- nitrogen vacancy near the Al$_2$SiO$_5$/GaN(0001) interface, depth 1.5 Å in GaN, interface 1 = Ga-polar (0001) GaN meeting Al$_2$SiO$_5$, 4 Ga nearest neighbours: HSE (remark: one site in one model; this method missed its lab check) isotropic 69Ga hyperfine parameter at the most spin-polarized atom in charge state 0 1238.0 MHz